PET-OMAD-S (machine-learned potential) gives monoclinic SrN6 (P21/m, monoclinic) a volume of 14.0 Å³/atom.
DFT-PBEsol predicts that monoclinic HfNb2MoC4 (C2/m, monoclinic) (-0.75% [001] uniaxial strain) has a volume of 11.0 Å³/atom.